DFT results

underdense amorphous InGaZnO4 of density 5.24 g/cm³, Ga atom (neighbours O at 1.84, 1.89, 1.97 and 2.15 Å; H at 1.65 Å; nearest metal In at 3.03 Å; 1.65 Å from the defect) at an O vacancy holding one H (charge -1; as H on metal; the missing O was bonded to 1 In, 1 Ga and 1 Zn; nearest metals Ga at 1.7 Å, Zn at 1.9 Å, Zn at 2.9 Å, In at 3.2 Å and In at 3.6 Å); r²SCAN (remark: not checked against measurements; a learned potential made the glass; it may ionize in a larger cell; metals trap two of the electrons, and in HSE06 such forms are almost never as stable as charge +1; without the cell's charged background, about 0.2 eV higher per unit of positive charge; with the core hole its sign may differ); Ga 1s binding energy shift in the initial-state approximation, relative to the Ga mean in the pristine film: 0.12 eV; initial-state ΔBE(Ga 1s) vs. the same atom without the defect: 0.36 eV
amorphous In-Ga oxide (In:Ga = 1:1), Ga atom (bonded to 5 O; 2.51 Å from the defect) at interstitial H (charge -1; as a hydroxyl; nearest metals Ga at 2.5 Å, In at 2.6 Å, In at 2.8 Å, In at 2.9 Å and In at 3.0 Å); r²SCAN (remark: not checked against measurements; a learned potential made the glass; metals trap two of the electrons, and in HSE06 such forms are almost never as stable as charge +1; includes a lasting rearrangement of the glass; without the cell's charged background, about 0.2 eV higher per unit of positive charge; with the core hole its sign may differ); Ga 1s binding energy shift in the initial-state approximation, relative to the Ga mean in the pristine film: -0.30 eV; initial-state ΔBE(Ga 1s) vs. the same atom without the defect: 0.10 eV
amorphous Ga2O3, Ga atom (with a share of the trapped electrons; neighbours O at 1.84, 1.89 and 1.93 Å; nearest metal Ga at 2.49 Å; 1.61 Å from the defect) at an O vacancy (charge 0; the missing O was bonded to 3 Ga; nearest metals Ga at 1.6 Å, Ga at 1.6 Å, Ga at 3.0 Å, Ga at 3.1 Å and Ga at 3.8 Å); r²SCAN (remark: not checked against measurements; a learned potential made the glass; with the core hole its sign may differ); Ga 1s binding energy shift in the initial-state approximation, relative to the Ga mean in the pristine film: 0.04 eV; initial-state ΔBE(Ga 1s) vs. the same atom without the defect: -0.16 eV